First-principles data

Within HSE06 hybrid DFT, the Ni3Ba (11-20) surface (R-3m, No. 166) (film 10.2 angstroms in thickness) (remark: doubtful: the cells may be in different spin or electronic states, so their differences needn't come from the stated change) is found to have a WF of 2.68 eV.

The neutral point defect Ir_Ta (12-fold site) in IrTa7 (Pm-3, No. 200) (32 atoms/cell) was studied in HSE06 hybrid DFT, where its mean density of states in a window of roughly ±0.4 eV centred on EF equals 0.544 states/eV per atom.

The neutral point defect V_Pt in PtZr2S6 (P-3m1, No. 164) (36 atoms/cell) was studied in PBEsol0, where its calculated largest spacing between adjacent energy levels near the Fermi level equals 1.579 eV and its calculated occupied-unoccupied gap equals 1.579 eV.

Within PBEsol+D3(BJ), a nanosheet of Sn3S4Se2 (C2/m, No. 12) (1-layer slab) is found to have an E_vac − E_VBM of 6.20 eV.

Within r2SCAN meta-GGA, Hg2Cd2MgSe5 (I-4m2, No. 119) is found to have a unit cell dimension a of 4.335 Å, a c of 30.48 Å, a ρ of 6.059 g cm⁻³, an avg. NN distance rNN of 2.639 Å and a minimum interatomic distance of 2.580 Å.

A neutral S vacancy in CrAg3S4 (I-42m) (32-atom cell, from the pure elements) was studied in r2SCAN meta-GGA (remark: doubtful: the run may have ended in a false, metastable or unconverged electronic or spin state), where its ΔEf equals 2.29 eV.

The neutral point defect Ta_Nb in NbTaHf2C4 (R-3m, No. 166) (32 atoms/cell) was studied in r2SCAN meta-GGA, where its average outward relaxation of the first-neighbor shell around the defect equals -0.012 Å and its largest displacement magnitude among host-lattice atoms equals 0.012 Å.

Within DFT (PBEsol), the Sn2Rh4YCa (11-20) surface (P-6m2, No. 187) (film 8.9 angstroms in thickness) is found to have a mean density of states in a window of roughly ±0.2 eV centred on EF of 0.730 states/eV per atom.

The (110) surface of Y2NiIn (P4/mmm) (4.8 Å film) was studied in HSE06 hybrid DFT, where its mean density of states in a window of roughly ±0.2 eV centred on EF equals 0.615 states/eV per atom.

Cu substituting for As in Ag3AsO4 (P-43n) (1 in 4) was studied in r2SCAN meta-GGA, where its spin polarisation near the Fermi level equals -49.09 %.

Ga substituting for Al in AgZn2AlSe4 (I-42m) (1 in 5) was studied in PET-OMat-S (machine-learned potential), where its substitution energy equals 0.69 eV.

the Pt2ScSi (110) surface (Cmcm, No. 63) (film 3.4 angstroms in thickness) was studied in mBEEF (remark: doubtful: it includes the strain energy of another functional's geometry), where its surface energy γ equals 1.62 J/m².

The (010) surface of Y2Ni2Sn (Immm) (8.3 Å film) was studied in r2SCAN meta-GGA, where its surface energy γ equals 1.28 J/m².

Within PBEsol+DMFT, AlCo3Ti2 (P4/mmm, No. 123) is found to have a largest screened d-shell local moment in the paramagnetic phase of 0.566 μ_B and a max. d-shell μ_inst of 1.605 μ_B.

TaTe4Cl (C2/c, No. 15) was studied in PET-OMAD-S+D3(BJ) (machine-learned potential), where its ΔHf equals -0.38 eV per atom.

Within PET-OMat-S (machine-learned potential), a neutral Sn-on-Si antisite in SnGeSi (P-3m1) (24-atom cell, from the pure elements) is found to have a ΔEf of 0.05 eV.

The neutral point defect V_Ge in GaNaGeO4 (I-4, No. 82) (35 atoms/cell) was studied in r2SCAN+D3(BJ), where its cell spin magnetic moment equals 4 μ_B and its largest local spin magnetic moment μ_spin equals 0.855 μ_B.

Within r2SCAN meta-GGA, the point defect Ge_Re in ReSTe (F-43m, No. 216) (1 out of 16) is found to have a unit cell dimension a of 10.20 Å, an average distance from the dopant site to its 3 nearest neighbors of 2.494 Å and a relative change in volume per atom of 1.910 %.

The point defect Re_Mo (8-fold site) in a sheet of MoSTe (1 out of 12) was studied in r2SCAN meta-GGA, where its unit cell dimension a equals 3.362 Å, its lattice parameter b equals 5.833 Å, its vertical height h between the lowest and highest atoms equals 3.673 Å, its average distance from the dopant site to its 2 nearest neighbors equals 2.348 Å and its per-atom area change ΔA/A0 equals 0.360 %.

Within r2SCAN meta-GGA, Hg3CdSeTe3 (Amm2, No. 38) is found to have a unit cell dimension a of 4.574 Å, a lattice parameter b of 9.156 Å and a c of 12.94 Å.

hexagonal close-packed titanium was studied in r2SCAN+SOC, where its mean density of states in a window of roughly ±0.4 eV centred on EF equals 1.163 states/eV per atom.

Pd2CoGe8 (P-1, No. 2) was studied in PBEsol+DMFT, where its largest screened d-shell local moment in the paramagnetic phase equals 0.060 μ_B, its max. d-shell μ_inst equals 1.320 μ_B and its quasiparticle mass enhancement equals 1.055.

the orthorhombic Pt3Si (100) surface (film 11.0 angstroms in thickness) was studied in HSEsol, where its calculated band gap equals 0.00 eV.

AlGaPd6Ba2 (R-3, No. 148) was studied in DFT (PBEsol), where its volume equals 20.8 Å3/atom.

Within HSE06 hybrid DFT, La3Ir3Ga2 (Cmcm) is found to have a mean density of states in a window of roughly ±0.4 eV centred on EF of 0.489 states/eV per atom.

the Sn2Ca4N (001) surface (I41/amd, No. 141) (film 7.2 angstroms in thickness) was studied in HSEsol (remark: doubtful), where its mean density of states in a window of roughly ±0.2 eV centred on EF equals 0.550 states/eV per atom.

Within HSE06 hybrid DFT, the neutral point defect V_O (site 2 of 8) in TiZrGe2O8 (Cm, No. 8) (36 atoms/cell) is found to have a calculated largest spacing between adjacent energy levels near the Fermi level of 3.122 eV and a calculated occupied-unoccupied gap of 3.122 eV.

The point defect Nb_As (3-fold site) in arsenic selenide (C2/m, No. 12) (1 out of 12) was studied in OFR2 (remark: doubtful: it includes the strain energy of another functional's geometry), where its substitution energy equals -0.62 eV.

Within r2SCAN meta-GGA, the Zn2CdS3 (10-10) surface (P31m, No. 157) (film 5.8 angstroms in thickness) is found to have an electron affinity (EA) of 3.47 eV.

Within HSE06 hybrid DFT, the VScB4 (11-20) surface (P6/mmm, No. 191) (film 6.0 angstroms in thickness) is found to have a WF of 4.52 eV.

Within DFT (PBEsol), the neutral point defect V_Se in CdFr2Se2 (Ibam, No. 72) (supercell size: 30 atoms, reference: pure elements) is found to have a ΔEf of 2.64 eV.

Within HSE06 hybrid DFT, the (001) surface of LiScSi2O6 (C2/c) (5.0 Å film) is found to have a calculated band gap of 4.76 eV.